First-principles data

We ran r2SCAN+rVV10 on SrCaAt4 [P2/m] and found that its calculated bandgap is 3.40 eV.
When VCa<sub>3</sub>Br<sub>8</sub> [R-3m] is calculated with r2SCAN+U+rVV10, the E<sub>form</sub> is -2.01 eV atom⁻¹.
When Pd<sub>3</sub>Ni [Pmm2] is calculated with r²SCAN, the imaginary dielectric function ε<sub>2</sub> (interband only) at 3 eV is 12 and the imaginary dielectric function ε<sub>2</sub> (interband only) at 5 eV is 5.4.
We ran r2SCAN+rVV10 on LaSr<sub>2</sub>BaSe<sub>4</sub> [P2/m] and found that its bare conduction-electron plasma energy E<sub>p</sub> is 2.95 eV, its minimum unscreened plasma energy over polarizations is 2.80 eV, its lowest bulk plasmon energy is 1.21 eV, its onset of interband transitions is 0.61 eV, its width of the transparent window on the high-energy side of the plasmon is 0.00 eV and its fraction of incident sunlight absorbed by an opaque specimen is 76 %.